Simulation summary

PBEsol ΔSCF on r²SCAN+rVV10 geometries run on hydroxylated (001) surface of monoclinic ZrO₂ with 7.5 bridging OH groups per nm², Zr atom (in C6H18N3Zr; bonded to 3 N, and to 3 O of the surface) of the adsorbed product of the step O-H* + Zr(NMe2)4 → O-Zr(NMe2)3* + HNMe2, θ = 0.93 nm⁻² (remark: its lab check passed, but had no case like this; its calibration, in a metal, may not carry over; the product may have lower forms; less sure for a transition metal in a compound) finished: EB(Zr 3d5/2) (adsorbate-free surface E_vac = 0, calibrated to one experimental line) = 185.30 eV